DFT results

PuAc6O12 (space group R-3) by r²SCAN+U -> electrons per atom (filled shells, Pu 5f) 4.7, band centre from the valence band top (filled shells, Pu 5f) -1.92 eV, electrons per atom (filled shells, O 2p) 4.6, band centre from the valence band top (filled shells, O 2p) -1.74 eV
VLaSe4 (space group P-1) by r²SCAN+rVV10 -> electrons per atom (filled shells, La 5d) 1.8, electrons per atom (filled shells, La 4f) 0.2, band centre from the valence band top (filled shells, La 4f) -1.33 eV, electrons per atom (filled shells, V 3d) 3.8, band centre from the valence band top (filled shells, V 3d) -2.21 eV, electrons per atom (filled shells, Se 4p) 4.5